First-principles data

At the r2SCAN level, gold replacing copper (site 1 of 8) in RuCu8Al3 [#156] (with 3.12% gold) shows a DOS within ~0.4 eV of E_F of 0.352 states/eV per atom.

According to r2SCAN, a neutral N vacancy (site 1 of 3) in GaAl5N3As3 [P1] (24-atom cell) has a DOS within ~0.4 eV of E_F of 0.118 states/eV per atom.

According to AM05, indium replacing yttrium (17-fold site) in YSi3 [#139] (substitution level 1/8) has a DOS within ~0.4 eV of E_F of 0.360 states/eV per atom.

According to r2SCAN, Ir substituting for Ga in L12 Fe3Ga [Pm-3m] (1 in 8) has a DOS within ~0.4 eV of E_F of 0.595 states/eV per atom, a DOS spin polarization near E_F of -45.05 % and a maximum atom-resolved spin moment of 2.664 μ_B.

According to r²SCAN+SOC, a neutral vacancy on the niobium sublattice (site 3 of 3) in TaNb3W2C3 [#156] (simulation box of 36 atoms) has a DOS within ~0.4 eV of E_F of 0.429 states/eV per atom.

According to HISS, a neutral He interstitial in YRuGa5 [P4/mmm] (28-atom cell) has a DOS within ~0.4 eV of E_F of 0.269 states/eV per atom.

At the r²SCAN+SOC level, hafnium replacing titanium (site 5 of 5) in Ti7VSi8 [#47] (with 7.14% hafnium) shows a DOS within ~0.4 eV of E_F of 0.587 states/eV per atom.

At the PBEsol level, gallium replacing germanium in BaNi3Ge2 [#194] (substitution level 1/12) shows a DOS within ~0.4 eV of E_F of 0.651 states/eV per atom.

At the PBEsol level, Bi substituting for Si (next to 4 Mo, 1 Si and 4 Ti) in Ti2Mo3Si4 [P21/c] (1 in 16) shows a DOS within ~0.4 eV of E_F of 0.727 states/eV per atom.

At the LDA level, NbAu5 [#10] shows a DOS within ~0.4 eV of E_F of 0.774 states/eV per atom.

According to r2SCAN, YSc4O [#63] has a DOS within ~0.4 eV of E_F of 1.040 states/eV per atom.

According to PBEsol, ordered Mg2.5Zn0.5Ag2 [#123] (remark: doubtful) has a DOS within ~0.4 eV of E_F of 0.273 states/eV per atom.